Calculated properties

C in place of one Si atom 5.4 Å below the Si-terminated C49-TiSi2(021) surface, axes a < c < b | BEEF-vdW on rescaled rev-vdW-DF2 geometries (remark: the same calculation in rev-vdW-DF2 missed its lab check on pure metals; the real surface would probably be partly covered by its own adatoms) | formation energy of substitutional C at the Si site with respect to CH₄(g) − 2 H₂(g) and Si(s) 3.02 eV
amorphous Ta₄N₅ with one Ta atom replaced by Zr, mean over sites | r2SCAN (remark: not checked against measurements; a learned potential made the glass) | substitutional defect formation energy (bulk Zr and bulk Ta reservoirs) -1.20 eV
N substituting for one Cu atom at a depth of 4.1 Å in Cu(111), N relaxes off the site | RPBE on rescaled rev-vdW-DF2 geometries (remark: the same calculation in rev-vdW-DF2 missed its lab check on pure metals) | substitution energy E_sub with NH₃ gas minus 3/2 H₂ as the N reservoir and solid Cu as the Cu reservoir 3.76 eV
one zinc atom incorporated on the nickel sublattice of NiSi at 1.6 Å below the Ni/Si-terminated (010) face, axes b < a < c | r2SCAN+rVV10 on rescaled rev-vdW-DF2 geometries (remark: the same calculation in rev-vdW-DF2 missed its lab check on pure metals; metastable, as a structure with a displaced host atom lies lower) | E_sub (Zn from Zn(s), Ni to FM Ni(s)) 1.88 eV | segregation energy E_seg with respect to the same type of site at a depth of 5.0 Å (negative if this site is favoured) -0.25 eV
amorphous Ta₅₀Si₂₀N₃₀ with one Ta atom replaced by Mo, mean over sites | PBEsol on r2SCAN geometries (remark: not checked against measurements; a learned potential made the glass) | substitutional defect formation energy (bulk Mo and bulk Ta reservoirs) 0.65 eV
Ag in place of one Ni atom 3.8 Å below the Ni-terminated δ-Ni2Si(100) surface, axes b < a < c | RPBE on rescaled rev-vdW-DF2 geometries (remark: the same calculation in rev-vdW-DF2 missed its lab check on pure metals; the clean slab may be magnetic) | E_sub (Ag from Ag(s), Ni to FM Ni(s)) 1.98 eV
substitutional S on one Al site 1.1 Å below the Al-terminated Al₃Ti(110) surface | RPBE on rescaled rev-vdW-DF2 geometries (remark: the same calculation in rev-vdW-DF2 missed its lab check on pure metals) | substitution energy of S for Al (S referenced to gas-phase H₂S minus H₂, Al to solid Al) 0.21 eV | segregation energy E_seg with respect to the same type of site at a depth of 4.0 Å (negative if this site is favoured) 0.11 eV
Ru substituting for one W atom at a depth of 2.2 Å in W(110) | rev-vdW-DF2 (remark: this method missed its lab check on pure metals) | formation energy of substitutional Ru on the W site (referenced to the elemental solids) 0.78 eV | segregation energy E_seg with respect to the same type of site at a depth of 4.4 Å (negative if this site is favoured) 0.00 eV
one Cl dopant at a first-layer Mo lattice site of the Mo(110) slab, Cl relaxes off the site | rev-vdW-DF2 (remark: this method missed its lab check on pure metals) | substitutional formation energy E_f (μ_Cl from gaseous HCl minus 1/2 H₂, μ_Mo from bulk solid Mo) -1.00 eV | segregation energy E_seg with respect to the same type of site at a depth of 4.4 Å (negative if this site is favoured) -4.48 eV
amorphous TiN with one Ti atom replaced by Cu, mean over sites | PBEsol on r2SCAN geometries (remark: not checked against measurements; a learned potential made the glass) | substitutional defect formation energy (bulk Cu and bulk Ti reservoirs) 3.36 eV
substitutional Ta at a top-layer Si site of the Si-terminated TaSi₂(101̄2) surface | rev-vdW-DF2 (remark: this method missed its lab check on pure metals) | formation energy of substitutional Ta on the Si site (referenced to the elemental solids) 2.19 eV | segregation energy E_seg with respect to the same type of site at a depth of 4.2 Å (negative if this site is favoured) 0.38 eV
Mo in place of one Co atom 4.1 Å below the Al/Co-terminated CoAl(110) surface | r2SCAN+rVV10 on rescaled rev-vdW-DF2 geometries (remark: the same calculation in rev-vdW-DF2 missed its lab check on pure metals; the slab may have a lower magnetic state) | E_sub (Mo from Mo(s), Co to FM Co(s)) 2.53 eV
W in place of one Ru atom 3.0 Å below the Ru(10-10) surface | RPBE on rescaled rev-vdW-DF2 geometries (remark: the same calculation in rev-vdW-DF2 missed its lab check on pure metals) | formation energy of substitutional W on the Ru site (referenced to the elemental solids) -0.43 eV | segregation energy E_seg with respect to the same type of site at a depth of 4.6 Å (negative if this site is favoured) -0.19 eV
Ag_Pt in PtSi(011) (Si-terminated, site depth 1.0 Å), axes b < a < c, Ag relaxes off the site | rev-vdW-DF2 (remark: this method missed its lab check on pure metals) | formation energy of substitutional Ag on the Pt site (referenced to the elemental solids) 1.71 eV | segregation energy E_seg with respect to the same type of site at a depth of 4.0 Å (negative if this site is favoured) -0.36 eV
P in place of one Si atom 1.9 Å below the Co/Si-terminated CoSi2(110) surface | rev-vdW-DF2 (remark: this method missed its lab check on pure metals) | substitution energy E_sub with PH₃ gas minus 3/2 H₂ as the P reservoir and solid Si as the Si reservoir -0.16 eV | segregation energy E_seg with respect to the same type of site at a depth of 3.8 Å (negative if this site is favoured) 0.04 eV
In in place of one Pd atom in the top plane of the Pd(111) surface | r2SCAN+rVV10 on rescaled rev-vdW-DF2 geometries (remark: the same calculation in rev-vdW-DF2 missed its lab check on pure metals) | substitution energy E_sub with InH₃ gas minus 3/2 H₂ as the In reservoir and solid Pd as the Pd reservoir -4.57 eV | segregation energy E_seg with respect to the same type of site at a depth of 4.5 Å (negative if this site is favoured) -0.34 eV